Calculated properties

Q: What does r2SCAN+D3(BJ)-ATM give for a B1 C1 Na1(11-20) slab [#194] (5.6 Å thick)?
A: The EA is 1.79 eV.

Q: What does TASK give for a two-dimensional structure of Mo2 S2 Se1 Te1 [#6] (2 ML) (remark: doubtful)?
A: The EA is 3.51 eV.

Q: What does PBEsol+D3 give for the neutral point defect S_Ga (next to 1 Ga, 2 S and 1 Se) in a sheet of Ga2 S1 Se1 (32-atom supercell) (remark: doubtful)?
A: The EA is 5.16 eV.

Q: What does v2-sregTM give for a Cl1 Nd1 Te1(001) slab [#129] (8.0 Å thick)?
A: The EA is 5.42 eV.

Task: estimate the HSE06 result for a Pb2 S3 Se1 Sn2(110) slab [#99] (14.7 Å thick).
Answer: EA 3.33 eV

Task: estimate the PBEsol result for an Al5 As2 Sb3(11-20) slab [#160] (8.4 Å thick).
Answer: EA 4.29 eV

Q: What does v2-sregTM give for a S5 Se1 Sr6(010) slab [#12] (6.4 Å thick)?
A: The EA is 2.43 eV.

Task: estimate the HISS result for a Ni1 O5 Ti2(001) slab [#63] (14.8 Å thick).
Answer: EA 2.67 eV

Q: What does r2SCAN+D4+SOC give for the (101) surface of Sr2SbBr [I41/amd] (5.8 Å film)?
A: The EA is 1.53 eV.

Q: What does AM05 give for a sheet of ZrSnSe4?
A: The EA is 5.49 eV.

Task: estimate the r²SCAN result for a two-dimensional structure of In6 S2 Se3 Te1 (remark: doubtful).
Answer: EA 4.17 eV

Task: estimate the HSE12s result for an Al1 O2 Rb1(110) slab [#122] (11.9 Å thick).
Answer: EA 1.23 eV

Q: What does PBEsol give for the (11-20) surface of CsAcS2 [R3m] (4.4 Å film)?
A: The EA is 1.84 eV.

Task: estimate the EV93 result for a Mg3 S1 Se2(100) slab [#71] (3.8 Å thick).
Answer: EA 2.90 eV

Q: What does r2SCAN+SOC give for the (110) surface of TlPS3 [Immm] (20.5 Å film)?
A: The EA is 3.75 eV.

Task: estimate the PBEsol result for a Cd1 Cu2 S2 Se2 Si1(110) slab [#42] (5.5 Å thick).
Answer: EA 4.82 eV

Task: estimate the rVV10 result for a two-dimensional structure of I6 Mn2 Pb1 [#12] (2 ML).
Answer: EA 4.44 eV

Q: What does r2SCAN+D4 give for the (100) surface of CaBe2N2 [I4/mcm] (5.5 Å film)?
A: The EA is 2.65 eV.

Task: estimate the r²SCAN result for a F1 Ho1 S1(100) slab [#129] (7.5 Å thick) (remark: doubtful: the cell isn't fully relaxed).
Answer: EA 5.04 eV

Q: What does HSE06+D3 give for a sheet of SiBiTe3 [P-31m] (2 layers)?
A: The EA is 3.82 eV.

Q: What does r²SCAN give for the (100) surface of CaGa2SiN4 [I-42m] (4.9 Å film)?
A: The EA is 4.46 eV.

Task: estimate the PBEsol+D3 result for a Cd2 Mg1 S2 Te1(11-20) slab [#156] (8.5 Å thick).
Answer: EA 3.71 eV

Q: What does rev-vdW-DF2 give for an Al1 As1 In2 N2(100) slab [#44] (7.3 Å thick)?
A: The EA is 4.61 eV.

Task: estimate the LDA result for a Br2 Ca1 Hg1(11-20) slab [#166] (8.3 Å thick).
Answer: EA 2.98 eV

Q: What does PBEsol give for a Pb3 S5 Zn2(010) slab [#12] (4.1 Å thick)?
A: The EA is 3.66 eV.

Task: estimate the r2SCAN+D4 result for the (11-20) surface of GaAl3BAs5 [R3m] (5.8 Å film).
Answer: EA 4.74 eV

Task: estimate the PBEsol result for a Cu1 Ge1 P1 S1(11-20) slab [#160] (7.5 Å thick).
Answer: EA 4.79 eV

Task: estimate the HSE06 result for an As2 Au1 Cs5(11-20) slab [#166] (6.1 Å thick).
Answer: EA 1.10 eV

Task: estimate the rev-vdW-DF2 result for a two-dimensional structure of Sb2 Se1 Te2 [#12] (1L nanosheet).
Answer: EA 4.76 eV

Q: What does r²SCAN give for a Se2 Te3 Zn5(100) slab [#44] (8.3 Å thick)?
A: The EA is 3.33 eV.

Q: What does WC give for a Se1 Te1 Zn2(110) slab [#122] (10.4 Å thick)?
A: The EA is 3.77 eV.

Q: What does HISS give for the (100) surface of BeZnGe2As4 [I-42m] (13.8 Å film)?
A: The EA is 4.54 eV.